{"formula": "monoclinic CuGaO6Pr2", "sg": "P21/c", "xc": "HSE06", "remark": "4f levels left out", "calculated min. direct gap [eV]": 2.16}
{"formula": "tetragonal GeS2", "sg": "I-42d", "xc": "r2SCANh", "calculated min. direct gap [eV]": 3.86, "ρ [g/cm3]": 3.14, "ΔE vs. competing phases [meV per atom]": 11, "measured": "GeS2 (orthorhombic, Fdd2): density = 2.94 g/cm³ (287 K)"}
{"formula": "orthorhombic AsMn2TeTl", "sg": "Cmcm", "xc": "r2SCAN+rVV10", "net spin moment [μ_B/atom]": 0.0}
{"formula": "BaAgAs", "sg": "P63/mmc", "xc": "HSEsol", "calculated band gap [eV]": 0.7}